Calculated properties

o-HfO2 (Pca21, no. 29), Y replacing Hf adjacent to N replacing O, charge 0, at a 3-fold site of O, C1 symmetry, local vibrational mode: the only one by HSE06 at r2SCAN's lattice (remark: its lab check passed, but had no case like this; may lie within the host's longitudinal optical band) => harmonic wavenumber 870 cm-1
protonolysis reaction NbI5 + HN(CH3)2 → Nb(N(CH3)2)I4 + HI in the gas phase by ωB97M-V//ωB97X-D3(BJ) (remark: this method missed its lab check on transition metals' reaction enthalpies) => reaction enthalpy at 298 K -27.2 kJ/mol, Gibbs energy of reaction at 100 °C and 1 bar -24.1 kJ/mol, Gibbs energy of reaction at 200 °C and 1 bar -23.2 kJ/mol, Gibbs energy of reaction at 300 °C and 1 bar -22.4 kJ/mol, Gibbs energy of reaction at 400 °C and 1 bar -21.7 kJ/mol
Co/Si-terminated CoSi2(110) with adsorbed cyclo-CH2CH2CH2CH2CH2 by optB88-vdW//rev-vdW-DF2 (remark: the same calculation in rev-vdW-DF2 missed its lab check on binding energies) => harmonic free energy of adsorption at 10 Pa (200 °C) 0.55 eV, harmonic free energy of adsorption at 10 Pa (300 °C) 0.78 eV, harmonic free energy of adsorption at 10 Pa (400 °C) 1.01 eV
nickel silicide Ni3Si (Pm-3m, no. 221), Li diffusing by the vacancy mechanism, Ni sublattice, paired with V_Ni, rich limits at the elemental references or the onset of spontaneous vacancy formation, other compounds not considered by RPBE on r2SCAN geometries (remark: the same calculation in r2SCAN missed its lab check; an upper bound; diffusion in real samples may be far faster) => activation energy of diffusion with equilibrium vacancies (Ni-rich) 2.23 eV, activation energy of diffusion with equilibrium vacancies (Si-rich) 1.67 eV